Simulation summary

α-cristobalite SiO2(101) with 4.9 single silanols per nm², loss peak (mostly the O-H stretch of weakly hydrogen-bonded OH bonded to Si) in the infrared difference spectrum (after less before, reacting groups only, field normal to the surface, 20 cm-1 line width) of the step In-O-H* + HfCl4 → In-O-HfCl3* + HCl (earlier: InMe3 binds at O-H and loses Me as CH4, then H2O replaces the grafted group's Me with OH, releasing CH4 (twice)), 1.6 nm² cell by r²SCAN+rVV10 (remark: such values missed their lab check in r2SCAN+rVV10; the product may have lower forms) → harmonic wavenumber 3715 cm-1
hydroxylated (-111)-oriented monoclinic HfO2 surface with 2.3 × 10¹⁴ terminal and 2.3 × 10¹⁴ bridging OH per cm², band of the bend of OH bonded to two Hf (mixed with the Si-O stretch of O bonded to Hf and Si; the higher in wavenumber of 2 such; one mode per cell) at the reacting site after the step O-H* + SiMe3Cl → O-SiMe3* + HCl, cell covering 1.3 square nanometres by PBEsol (remark: such values missed their lab check in r2SCAN+rVV10; the product may have lower forms) → harmonic wavenumber 1008 cm-1
β-Si3N4(0001) with 6.0 NH2 and 6.0 NH per nm², band of the umbrella of CH3 bonded to O (2 modes per cell) at the reacting site after the step N-H* + Si(nPr)(OMe)3 → N-Si(nPr)(OMe)2* + MeOH, 1.5 nm² cell by PBEsol (remark: such values missed their lab check in r2SCAN+rVV10; the product may have lower forms) → harmonic wavenumber (intensity-weighted mean) 1404 cm-1
(10-10) surface of AlN with one OH group bonded to each outermost aluminum and one hydrogen atom to each outermost nitrogen, band of the N-H stretch of weakly hydrogen-bonded NH bonded to three Al (one mode per cell) at the reacting site before the step O-H* + HfCl4 → O-HfCl3* + HCl, cell covering 0.9 square nanometres by rev-vdW-DF2 → harmonic wavenumber 3218 cm-1